DFT results

Task: estimate the DFT (LDA) result for Nb10C7(151) (No. 12).
Answer: WF 4.1 eV

Task: estimate the DFT-r2SCAN result for monoclinic vanadium dioxide (No. 14).
Answer: ΔEf -2.6 eV atom⁻¹
As measured, it has a formation enthalpy of -341.2 kcal/mol for V2O4 (monoclinic distorted rutile, 298.15 K).

Q: What does r2SCANh give for MgHgCd2Te4 (No. 121)?
A: The V/N is 35 Å³ per atom.

Task: estimate the DFT-r2SCAN result for YSc2N3(131) (No. 12).
Answer: E_vac − E_VBM 3.5 eV